| formula | space group | case | functional | remark | result |
|---|---|---|---|---|---|
| Ge5 Na1 | P-42_1m, no. 113 | - | LAK | - | D(E) averaged from about 0.4 eV below to about 0.4 eV above E_F 0.193 states/eV per atom |
| PdNi3 | P4/mmm | Ag substituting for Pd, 25% Ag | PBE+rVV10L | - | D(E) averaged from about 0.4 eV below to about 0.4 eV above E_F 1.517 states/eV per atom; total spin moment m_s of the cell 8.341 Bohr magnetons; maximum site-projected spin moment 0.701 Bohr magnetons |
| Hf3 O8 W1 | P1, no. 1 | - | GGA-PBEsol | doubtful | D(E) averaged from about 0.4 eV below to about 0.4 eV above E_F 0.394 states/eV per atom |
| Co1 Ni1 Si4 | P4/mmm, no. 123 | - | r²SCAN | - | D(E) averaged from about 0.4 eV below to about 0.4 eV above E_F 0.176 states/eV per atom |
| ZnIn3Al6 | P1 | - | GGA-PBEsol | doubtful | D(E) averaged from about 0.4 eV below to about 0.4 eV above E_F 0.402 states/eV per atom |
| Hg1 La1 | P4/mmm, no. 123 | Al substituting for Hg, under +3% of biaxial strain in the (001) plane, 1 in 16 | DFT-LDA | - | D(E) averaged from about 0.4 eV below to about 0.4 eV above E_F 1.059 states/eV per atom |
| silver | Fm-3m, no. 225 | - | r²SCAN | - | D(E) averaged from about 0.4 eV below to about 0.4 eV above E_F 0.264 states/eV per atom |
| Al2 As3 B3 In1 Sb3 | Cm, no. 8 | - | GGA-PBEsol | - | D(E) averaged from about 0.4 eV below to about 0.4 eV above E_F 0.163 states/eV per atom; formation energy referenced to the Cm phases of Al2InB3Sb6 and Al2InB3As6 77.94 meV atom⁻¹ |
| C1 Hf1 N1 Nb1 | R3m, no. 160 | Bi substituting for Nb, 1 in 7 | r²SCAN | - | D(E) averaged from about 0.4 eV below to about 0.4 eV above E_F 0.284 states/eV per atom |
| Ge4 Ni1 Ru1 | R-3m, no. 166 | neutral antisite Ru on the Ni sublattice, 24-atom cell | GGA-PBE | - | D(E) averaged from about 0.4 eV below to about 0.4 eV above E_F 0.517 states/eV per atom |
| Co3 Ni4 Sn4 | P3m1, no. 156 | Fe substituting for Ni (next to 4 Co, 1 Ni and 6 Sn), 6.25% Fe | GGA-PBEsol | - | D(E) averaged from about 0.4 eV below to about 0.4 eV above E_F 0.909 states/eV per atom; spin polarisation of the electronic states near the Fermi level -10.73 %; total spin moment m_s of the cell 6.074 Bohr magnetons; maximum site-projected spin moment 2.691 Bohr magnetons |
| C1 Hf1 N2 Zr2 | P-3m1, no. 164 | neutral C vacancy, 24-atom cell | GGA-PBE | - | D(E) averaged from about 0.4 eV below to about 0.4 eV above E_F 0.287 states/eV per atom |
| In1 Tl1 | R-3m, no. 166 | Cd substituting for Tl, 12.5% Cd | DFT-LDA | - | D(E) averaged from about 0.4 eV below to about 0.4 eV above E_F 0.407 states/eV per atom |
| D023 ZrAl3 | I4/mmm | Hg substituting for Al (site 3 of 3), 16.7% Hg | r²SCAN | - | D(E) averaged from about 0.4 eV below to about 0.4 eV above E_F 0.306 states/eV per atom |
| Ge7C | P3m1 | Ga substituting for Ge (site 5 of 7), 14.3% Ga | TPSS | - | D(E) averaged from about 0.4 eV below to about 0.4 eV above E_F 0.200 states/eV per atom |
| Mo3ReS5Te2Se | Pm | - | DFT-LDA | doubtful | D(E) averaged from about 0.4 eV below to about 0.4 eV above E_F 0.322 states/eV per atom |
| As1 Ga5 N2 P2 | Cm, no. 8 | - | DFT-LDA | - | D(E) averaged from about 0.4 eV below to about 0.4 eV above E_F 0.033 states/eV per atom |
| Hf3TiCN3 | Cm | - | GGA-PBE | - | D(E) averaged from about 0.4 eV below to about 0.4 eV above E_F 0.302 states/eV per atom |
| Br1 P1 Pt1 | P3m1, no. 156 | Ge substituting for P, 1 in 9 | rev-vdW-DF2 | - | D(E) averaged from about 0.4 eV below to about 0.4 eV above E_F 0.208 states/eV per atom |
| TaMoSe3Te | P3m1 | neutral Mo interstitial, 24-atom cell | r²SCAN+rVV10 | - | D(E) averaged from about 0.4 eV below to about 0.4 eV above E_F 0.447 states/eV per atom |
| Al4 Co3 Ni1 | Im-3m, no. 229 | - | GGA-PBE | - | D(E) averaged from about 0.4 eV below to about 0.4 eV above E_F 0.522 states/eV per atom; spin polarisation of the electronic states near the Fermi level 18.10 %; maximum site-projected spin moment 0.320 Bohr magnetons |
| ZrCuSiAs | P4/nmm | Ta substituting for Zr, 1 in 8 | GGA-PBEsol | - | D(E) averaged from about 0.4 eV below to about 0.4 eV above E_F 0.235 states/eV per atom |
| Mo1 N4 Nb1 Zr2 | Pmm2, no. 25 | - | r²SCAN+rVV10 | - | D(E) averaged from about 0.4 eV below to about 0.4 eV above E_F 0.370 states/eV per atom |
| alpha-germanium | - | - | DFT-LDA | - | D(E) averaged from about 0.4 eV below to about 0.4 eV above E_F 0.039 states/eV per atom; maximum zone-centre vibrational frequency of the computational cell 294.1 cm⁻¹ |